compound & system & functional & remark & D(0 K) [eV] \\
\hline
the gas-phase dissociation AlF3(C2H4)⁻ (rearranged) → AlF2(C2H4)⁻ + F & - & ωB97M-V//ωB97X-D3(BJ) & not checked against measurements & 5.76 \\
fragmentation of gaseous GeCl(OH)2⁺ to Ge(OH)2⁺ and a neutral Cl atom & - & ωB97M-V//ωB97X-D3(BJ) & not checked against measurements & 3.52 \\
gas-phase reaction HfOCl⁻ → HfCl + O⁻ & - & ωB97M-V//ωB97X-D3(BJ) & not checked against measurements & 7.83 \\
gas-phase dissociation AlH2Me⁻ → AlHMe + H⁻ & - & ωB97M-V//ωB97X-D3(BJ) & not checked against measurements & 2.96 \\
the gas-phase dissociation MoCl(CO)⁻ → Mo(CO)⁻ + Cl & - & ωB97M-V//ωB97X-D3(BJ) & not checked against measurements; a ground state's spin is unsure; spin-contaminated & 5.32 \\
fragmentation of gaseous BCl2(PH3)⁺ to BCl(PH3)⁺ and a neutral Cl atom & - & ωB97M-V//ωB97X-D3(BJ) & not checked against measurements & 5.22 \\
gas-phase dissociation ZrCl2(OEt)⁻ → ZrCl2 + OEt⁻ & - & ωB97M-V//ωB97X-D3(BJ) & not checked against measurements & 4.62 \\
formation of the TaF5⁻ product ion from gas-phase TaF5(NH3)⁻ by NH3 loss & - & ωB97M-V//ωB97X-D3(BJ) & not checked against measurements & 0.57 \\
gas-phase dissociation InMe2(OAc)⁻ (rearranged) → InMe2⁻ + OAc & - & ωB97M-V//ωB97X-D3(BJ) & not checked against measurements & 3.64 \\
gas-phase dissociation SiMe2(tBu)⁻ → SiMe(tBu) + CH3⁻ & - & ωB97M-V//ωB97X-D3(BJ) & not checked against measurements & 3.64 \\
gas-phase dissociation Sn(dmamp)⁻ (rearranged) → Sn + dmamp⁻ & dmamp: 1-dimethylamino-2-methyl-2-propoxo & ωB97M-V//ωB97X-D3(BJ) & not checked against measurements; an atom's spin-orbit lowering may be too small & 2.21 \\
gas-phase dissociation PPhCl2⁺ → PPhCl⁺ + Cl & - & ωB97M-V//ωB97X-D3(BJ) & not checked against measurements & 2.09 \\
the gas-phase dissociation ZrCpH⁻ → ZrH + Cp⁻ & - & ωB97M-V//ωB97X-D3(BJ) & not checked against measurements; a ground state's spin is unsure & 3.40 \\
the gas-phase dissociation WSF3⁻ → WSF2 + F⁻ & - & ωB97M-V//ωB97X-D3(BJ) & not checked against measurements & 3.88 \\
gas-phase dissociation GaMe(SiMe3)⁻ → Ga(SiMe3) + CH3⁻ & - & ωB97M-V//ωB97X-D3(BJ) & not checked against measurements & 2.85 \\
the gas-phase dissociation InF3(thf)⁺ (rearranged) → InF2(thf) + F⁺ & thf: tetrahydrofuran & ωB97M-V//ωB97X-D3(BJ) & not checked against measurements & 12.52 \\
gas-phase dissociation Mg(NEt2)(OH)⁺ → Mg(OH) + NEt2⁺ (rearranged) & - & ωB97M-V//ωB97X-D3(BJ) & not checked against measurements & 0.96 \\
the gas-phase dissociation BCl(NH2)2⁺ → B(NH2)2⁺ + Cl & - & ωB97M-V//ωB97X-D3(BJ) & not checked against measurements & 1.42 \\
gas-phase reaction NbF4⁻ → NbF3 + F⁻ & - & ωB97M-V//ωB97X-D3(BJ) & not checked against measurements; a ground state's spin is unsure & 4.01 \\
the gas-phase dissociation GeMeF⁺ → GeMe + F⁺ & - & ωB97M-V//ωB97X-D3(BJ) & not checked against measurements & 13.86 \\
dissociation of rearranged PtS2⁺ into PtS and S⁺ in the gas phase & - & ωB97M-V//ωB97X-D3(BJ) & not checked against measurements; unsure, as CCSD(T) disagrees; a ground state's spin is unsure & 4.57 \\
fragmentation of gaseous SiF2I⁺ to SiFI⁺ and a neutral F atom & - & ωB97M-V//ωB97X-D3(BJ) & not checked against measurements & 5.93 \\
the gas-phase dissociation CH2(SiMe3)2⁺ → (CH3)3SiCHSi(CH3)3⁺ (rearranged) + H & parent molecule: bis(trimethylsilyl)methane & ωB97M-V//ωB97X-D3(BJ) & not checked against measurements & 1.43 \\
gas-phase dissociation Pd(allyl)(OH)⁺ → Pd(OH) + allyl⁺ & - & ωB97M-V//ωB97X-D3(BJ) & not checked against measurements; unsure, as CCSD(T) disagrees & 2.29 \\